{"compound": "amorphous SiO2 surface with an OH density of 4.1 nm⁻²", "system": "reaction O-H* + Hf(OtBu)4 → O-Hf(OtBu)3* + tBuOH (Hf(OtBu)4 = tetrakis(tert-butoxo)hafnium) at a full inhibitor layer of acetic acid (bound by AcOH + OH* → C2H3O2* + H2O; 3.4 per nm²), 1.45 nm² cell, gas at 10 Pa", "method": "transition-state theory on optB88-vdW//r²SCAN+rVV10", "remark": "not checked against measurements; an unconfirmed saddle; one patch of a glass that a learned potential made; the slab has a lower form; with estimated vibrations", "Arrhenius activation energy of the reaction from the adsorbed state (250 °C) [eV]": 0.71, "log10 of the rate constant of the reaction from the adsorbed state in s⁻¹ (250 °C)": 6.2, "log10 of the reaction probability per collision (250 °C)": -2.3}
{"compound": "amorphous Si3N4 with 4.3 NH2 and 4.3 NH per nm²", "system": "reaction NH2* + EtSH → SEt* + NH3 (EtSH = ethanethiol), 1.16 nm² cell, gas at 10 Pa", "method": "transition-state theory on HSE06-D3(BJ)//r²SCAN+rVV10", "remark": "r2SCAN+rVV10 missed its lab check on sticking probabilities; its edge-sharing tetrahedra may be unusually reactive; one patch of a glass that a learned potential made; the slab has a lower form", "Arrhenius activation energy of the reaction from the adsorbed state (250 °C) [eV]": 1.13, "log10 of the rate constant of the reaction from the adsorbed state in s⁻¹ (250 °C)": 0.8, "log10 of the reverse rate constant in s⁻¹ (250 °C)": 0.1, "log10 of the reaction probability per collision (250 °C)": -9.3}
{"compound": "clean (110) surface of tungsten", "system": "reaction Ru(EtCp)2 → C14H17Ru* + H* (by C-H scission; Ru(EtCp)2 = bis(ethylcyclopentadienyl)ruthenium) at a full inhibitor layer of pyridine (bound by pyridine → C5H4N* + ½ H2; 4.7 per nm²), 1.48 nm² cell, gas at 10 Pa", "method": "transition-state theory on r²SCAN+rVV10", "remark": "not checked against measurements; the inhibitors move aside, over an unknown barrier; with estimated vibrations", "Arrhenius activation energy of the reaction from the adsorbed state (250 °C) [eV]": 1.87, "log10 of the prefactor of the reaction from the adsorbed state in s⁻¹ (250 °C)": 12.6, "log10 of the rate constant of the reaction from the adsorbed state in s⁻¹ (250 °C)": -5.4, "log10 of the reverse rate constant in s⁻¹ (250 °C)": 5.5, "log10 of the reaction probability per collision (250 °C)": -17.3}
{"compound": "bare Ru(0001)", "system": "reaction benzotriazole → C6H5N3* (with its ring open), 1.01 nm² cell, gas at 10 Pa", "method": "transition-state theory on rev-vdW-DF2//r²SCAN+rVV10", "remark": "this method missed its lab check on sticking probabilities", "Arrhenius activation energy of the reaction from the adsorbed state (250 °C) [eV]": 0.12, "log10 of the rate constant of the reaction from the adsorbed state in s⁻¹ (250 °C)": 12.2, "log10 of the reverse rate constant in s⁻¹ (250 °C)": -0.8, "log10 of the reaction probability per collision (250 °C)": 0.0}
{"compound": "amorphous Al2O3 surface with an OH density of 7.2 nm⁻²", "system": "reaction [C4H12NSi]* + Mo(PhEt)2 → [C4H12NSi]Mo(PhEt)* + PhEt (Mo(PhEt)2 = bis(ethylbenzene)molybdenum) at a full inhibitor layer of bis(dimethylamino)dimethylsilane (bound by SiMe2(NMe2)2 + H* → SiC4H12N* + C2H7N; 1.8 per nm²), 1.11 nm² cell, gas at 10 Pa", "method": "transition-state theory on r²SCAN+rVV10", "remark": "not checked against measurements; crowded by its periodic images; from a constrained structure, not a true saddle; one patch of a glass that a learned potential made; the slab has a lower form; with estimated vibrations", "Arrhenius activation energy of the reaction from the adsorbed state (250 °C) [eV]": 2.08, "log10 of the prefactor of the reaction from the adsorbed state in s⁻¹ (250 °C)": 12.2, "log10 of the rate constant of the reaction from the adsorbed state in s⁻¹ (250 °C)": -7.8}
{"compound": "native oxide of molybdenum, modeled as amorphous MoO3 with 4.1 OH per nm²", "system": "reaction RuO4 → RuO4 (which only trades O with the surface, and is left with no bond to it), 1.46 nm² cell, gas at 10 Pa", "method": "transition-state theory on optB88-vdW//r²SCAN+rVV10", "remark": "r2SCAN+rVV10 missed its lab check on sticking probabilities; an upper limit; from a constrained structure, not a true saddle; one patch of a glass that a learned potential made; with estimated vibrations", "Arrhenius activation energy of the reaction from the adsorbed state (250 °C) [eV]": 1.13, "log10 of the rate constant of the reaction from the adsorbed state in s⁻¹ (250 °C)": 2.3, "log10 of the forward rate per site in s⁻¹, ignoring the reverse reaction (250 °C)": -4.9}
{"compound": "amorphous HfO2 with 6.7 OH per nm²", "system": "reaction O-H* + Hf(NMe2)4 → O-Hf(NMe2)3* + HNMe2 (Hf(NMe2)4 = tetrakis(dimethylamido)hafnium) at a full inhibitor layer of pivalic acid (bound by tBuCOOH + OH* → C5H9O2* + H2O; 3.3 per nm²), less one molecule per cell,, 1.19 nm² cell, gas at 10 Pa", "method": "transition-state theory on optB88-vdW//r²SCAN+rVV10", "remark": "not checked against measurements; one patch of a glass that a learned potential made; with estimated vibrations", "Arrhenius activation energy of the reaction from the adsorbed state (250 °C) [eV]": 0.92, "log10 of the rate constant of the reaction from the adsorbed state in s⁻¹ (250 °C)": -1.0, "log10 of the reverse rate constant in s⁻¹ (250 °C)": 10.1, "log10 of the reaction probability per collision (250 °C)": -8.1}
{"compound": "bare Cu(111)", "system": "reaction Ru(tmm)(CO)3 → Ru(tmm)(CO)2* + CO* (Ru(tmm)(CO)3 = tricarbonyl(trimethylenemethane)ruthenium) at a full inhibitor layer of aniline (bound by aniline → C6H6N* + ½ H2; 5.4 per nm²), 1.48 nm² cell, gas at 10 Pa", "method": "transition-state theory on optB88-vdW//r²SCAN+rVV10", "remark": "not checked against measurements; a higher saddle may lie on the way; a surface atom is drawn up, over an unknown barrier; an unconfirmed saddle; with estimated vibrations", "Arrhenius activation energy of the reaction from the adsorbed state (250 °C) [eV]": 1.93, "log10 of the rate constant of the reaction from the adsorbed state in s⁻¹ (250 °C)": -5.6, "log10 of the reverse rate constant in s⁻¹ (250 °C)": 10.8, "log10 of the forward rate per site in s⁻¹, ignoring the reverse reaction (250 °C)": -15.6}
{"compound": "clean (110) surface of molybdenum", "system": "reaction Mo(NtBu)2(NMe2)2 → Mo(NtBu)2(NMe2)* + NMe2* (Mo(NtBu)2(NMe2)2 = bis(tert-butylimido)bis(dimethylamido)molybdenum) at a full inhibitor layer of trimethoxy(propyl)silane (bound by Si(nPr)(OMe)3 → SiC5H13O2* + CH2O* + ½ H2; 2.0 per nm²), 1.54 nm² cell, gas at 10 Pa", "method": "transition-state theory on rev-vdW-DF2//r²SCAN+rVV10", "remark": "not checked against measurements; the inhibitors move aside, over an unknown barrier; with estimated vibrations", "Arrhenius activation energy of the reaction from the adsorbed state (250 °C) [eV]": 2.65, "log10 of the rate constant of the reaction from the adsorbed state in s⁻¹ (250 °C)": -17.0, "log10 of the forward rate per site in s⁻¹, ignoring the reverse reaction (250 °C)": -26.3}
{"compound": "bare TiN(100)", "system": "reaction MoO2Cl2 → MoO2Cl* + Cl* at a full inhibitor layer of 1,2,4-triazole (bound by triazole → C2H2N3* + ½ H2; 5.6 per nm²), 1.78 nm² cell, gas at 10 Pa", "method": "transition-state theory on optB88-vdW//r²SCAN+rVV10", "remark": "not checked against measurements; with estimated vibrations", "Arrhenius activation energy of the reaction from the adsorbed state (400 °C) [eV]": 1.97, "log10 of the rate constant of the reaction from the adsorbed state in s⁻¹ (400 °C)": -1.5, "log10 of the reverse rate constant in s⁻¹ (400 °C)": 2.2, "log10 of the forward rate per site in s⁻¹, ignoring the reverse reaction (400 °C)": -9.6}